- W (Im-3m, #229): RPBE density of states N(E) averaged over approximately E_F ± 0.4 eV 0.467 states/eV per atom
- CrFeCN (P3m1), 1 + 1 superlattice: PET-OMat-S (machine-learned potential) volume 9.5 Å3/atom